{"formula": "Fe9Al", "sg": "P4/mmm", "xc": "r²SCAN", "enthalpy of formation [eV/atom]": -0.05}
{"formula": "CdInRhZr7", "sg": "P4/mmm", "xc": "r²SCAN", "enthalpy of formation [eV/atom]": -0.30}
{"formula": "B2Fe2Rh", "sg": "Cmmm", "xc": "r²SCAN", "enthalpy of formation [eV/atom]": -0.20}
{"formula": "Hf4KN5", "sg": "R-3m", "xc": "r²SCAN+rVV10", "enthalpy of formation [eV/atom]": -1.79}